Simulation summary

According to r2SCAN, Ca3PdAs2 (space group No. 62) has an energy of formation of -1.22 eV/atom.
At the r2SCAN+U level, MgMnV(PO4)2F2 (space group P1) shows an energy of formation of -2.69 eV/atom.